DFT results

formula, symmetry, system, functional, remark, result
a shorted capacitor of wurtzite Al0.75Y0.25N (0001) between Zr-ended ZrB2(0001) electrodes, -, "8 cation planes thick, ordered alloy with zigzag chains of the rarer cation, AlB2-type ZrB2 strained to fit the film, abrupt single-domain model", r2SCAN+rVV10, not checked against measurements; the electrode is strained by up to 5.6%, out-of-plane strain at the film centre with respect to bulk constrained to the same in-plane lattice 0.6 %
fully strained Al0.25Ga0.75N on (0001) GaN, -, N atom (bonded to 4 Ga at 1.93 to 1.97 Å; 4.2 Å from the defect's centre; 1.6 Å into the GaN from the interface at the Ga face (0001) of GaN) at an N vacancy with added H (charge 0; 0.9 Å into the GaN from the interface at the Ga face (0001) of GaN) in a stack, HSE06 ΔSCF, atoms' shifts narrowly missed their lab check; one small model of the interface; the alloy is an ordered stand-in, shift in the nitrogen 1s core-electron binding energy from its mean inside the pristine GaN -0.19 eV
"GaN (10-10) surface, otherwise clean", -, "reaction H2(g) + C2H5* → H* + C2H6(g) (exchange with a surface group; the molecule's H atom bonds to the surface group's C atom, and the rest of the molecule stays on the surface) at a surface Ga atom, a neighbouring N bears H, 1.32 nm² cell", RPBE//r2SCAN+rVV10, not checked against measurements, "barrier height referenced to the adsorbed state 1.17 eV; transition state energy with respect to the isolated reactants 1.22 eV; reverse activation barrier measured from the adsorbed final state 1.08 eV; energetic span of the reaction path, desorption included (largest rise from any state to a later one) 1.22 eV"
initial complex formed between SiBr(OH)3 and H2O in the gas phase before protolytic cleavage to Si(OH)4 and HBr, -, singlet, ωB97M-V//ωB97X-D3(BJ), not checked against measurements, 298 K enthalpy referenced to the isolated reactants -28.2 kJ/mol
reaction Ru(acac)2(CO)2* → Ru(acac)2(CO)* + CO* on Al-terminated RuAl(100) precovered with 14.9 Al per nm², -, "1.61 nm² cell, acac: acetylacetonate", RPBE//rev-vdW-DF2, the layer is metastable, energy of the activated complex relative to the reactant in the gas phase 1.38 eV
Ta5N6, P63/mcm, "O interstitial migration, at the highest saddle for diffusion along [001], O next to 1 N and 2 Ta", r2SCAN, "the real crystal is probably full of vacancies, unlike this ideal one", minimum O-N distance 1.76 Å; minimum O-Ta distance 2.01 Å; shortest distance from O to any N site of the undistorted host lattice 1.22 Å; O hop length 1.07 Å
the aqueous oxidation of the Si-Si bond of SiH(NH2)2-SiH3 (a cluster model of silicon-rich nitride) by peracetic acid, -, "3 further explicit waters, etchant at 1 mol/L, multistep oxidation", LC-ωPBE-D3(BJ)/SMD//B3LYP-D4, this method missed its lab check, "overall free-energy barrier ΔG‡ (25 °C, largest climb from the reactants or any earlier minimum) 46.1 kJ/mol; base-10 logarithm of the per-bond Eyring rate in s⁻¹ at 25 °C and an etchant concentration of 1 mol L⁻¹ 4.7"
IGZO, P2/m, "W_In-O_i, with its cations ordered, on the In site with 6 O neighbours at a mean 2.19 Å, net spin 0 μB at charge +3 and 1 μB at charge +2, in a metastable form at charge +2", r2SCAN, one charge is never the lowest (negative U); such energies were too low in their lab check, "vertical photoionization energy for electron emission from charge state +2 1.26 eV; vertical PL energy, valence band hole captured by the defect at q = +2 0.53 eV"
ruthenium, P63/mmc, "cleavage fracture on a (0001) plane decorated with Rh_Ru substitutional defects, 3.95 Rh per nm² or 1 per 4 primitive cells of the plane, neutral cell, cut between atomic planes 2.13 Å apart", r2SCAN, this method missed its lab check, "change in relaxed work of separation per Rh atom (bulk-to-surface segregation energy, negative if embrittling) -0.35 eV; relaxed (W_sep − W_sep,pure)/W_sep,pure -3.8 %"
diffusion of the interstitial F along the (011) twin boundary in MnP-type NiSi, -, -, RPBE, not checked against measurements; some host atoms leave their sites in the lowest form; a path might leave an antisite behind, "migration barrier along the easiest direction, referenced to bulk 0.02 eV; migration barrier in the easiest direction minus the bulk's, plus the segregation energy -0.50 eV"
bare AlN(10-10), -, "ordered monolayer of the thiol C6H5F9S (R-SH → RS* + H*, R = 1H,1H,2H,2H-perfluorohexyl, H* on a surface anion), 2.59 molecules per nm², 2 per cell", rev-vdW-DF2, this kind of calculation missed its lab check; such changes were mostly too negative, "ΔWF upon coating (vacuum-level offset, band bending not included) 0.11 eV"
non-crystalline TiSi2O6, -, "reaction Ti-O + NH3 → Ti-NH2 + H-O of one molecule with one Ti-O bond, at one 1.79 Å bond picked as typical, with the attacked Ti bonded to 5 O, and the leaving O to 2 Ti at an angle of 120° to the bond", r2SCAN+rVV10, not checked against measurements; a learned potential made the glass; other bonds change too; the search is unsure in glasses with a metal, initial-state energy (molecule next to the bond) referenced to the free gas and the bare glass -0.66 eV
amorphous In-Ga-Zn oxide (In:Ga:Zn = 1:3:2), -, "O atom (neighbours Ga at 1.85 Å (which has 4 O), Zn at 1.99 Å (4 O), In at 2.10 Å (5 O); 2.66 Å from the defect) at an O vacancy (charge 0; the missing O was bonded to 1 In, 1 Ga and 2 Zn; nearest metals Ga at 1.5 Å, Zn at 1.5 Å, Zn at 2.3 Å, In at 2.7 Å and Ga at 3.4 Å), 1 eV broadening, energy scale calibrated to ZnO's measured peak", LAK with a full core hole on r2SCAN geometries, such values missed their lab check; a learned potential made the glass, photon energy at which the O K-edge absorption cross section first reaches 0.25 Mb 532.05 eV; O K-edge XAS centroid (528–548 eV) 538.51 eV; oxygen K-edge absorption peak energy (1st of 3 peaks) 533.8 eV; O K-edge absorption peak energy (2nd of 3 peaks) 536.7 eV; O K-edge absorption peak energy (3rd of 3 peaks) 538.4 eV
aqueous oxidation of the Ge-H bond of GeH3-H by peracetic acid with HF, -, "3 further explicit waters, etchant at 1 mol/L, its parts already together, one-step oxidation", PBE0-D3(BJ)/SMD//B3LYP-D4, this method missed its lab check, "free energy of the pre-reaction complex with respect to the isolated reactants at 25 °C 20.5 kJ/mol; transition-state Gibbs free energy relative to separated reactants, Ge-O and H-O formation, Ge-H and O-O cleavage and H transfer at 25 °C 104.4 kJ/mol; Gibbs energy ΔG of the post-reactive complex relative to the reactants at infinite separation (25 °C) -352.6 kJ/mol"
dissociation of adsorbed Si2H6 into SiH3SiH2* and H* on Si-terminated Mo3Si(110) bearing 3.7 N(CH3)2 per nm², -, 1.35 nm² cell, harmonic transition-state theory on rev-vdW-DF2, "this method missed its lab check on clean surfaces' barriers; the layer rearranges into a higher form than its reference, and a lower one may exist; an adsorbate has partly split; the saddle has no imaginary mode on a rigid slab; the search may have missed a lower arrangement of the layer", "300 °C reverse rate constant per site at unit coverages, log10(k/s⁻¹) 8.9"
"Si(100)-(2×1), with one H on each dimer atom", -, "surface Si atom (bonded to 3 Si, and to V of the adsorbate; 0.1 Å above the adsorbate-free surface's top heavy atom) beside the adsorbed product of the step Si-H* + V(NMe2)4 → Si-V(NMe2)3* + HNMe2, coverage 0.85 per nm²", HSE06 ΔSCF on r2SCAN+rVV10 geometries, "its lab check passed, but had no case like this; the product may have lower forms", "Si 2p3/2 core-level binding energy (CLBE, from the surface's pre-adsorption vacuum level, aligned to one measured peak) 103.57 eV; Si 2p3/2 chemical shift referenced to the substrate's own Si 2p3/2 line -0.35 eV"